DFT results

DFT (PBEsol) predicts that rhombohedral MgCuSe2 (#160) (uniaxial strain ∥ [0001]: +1%) has a density of states within about 0.2 eV of the Fermi energy of 0.583 states/eV per atom, an average Fermi velocity of 3.574 10⁵ m/s, a strain energy Es of 0.284 meV atom⁻¹ and a uniaxial tensile stress (negative in compression) of 0.533 GPa.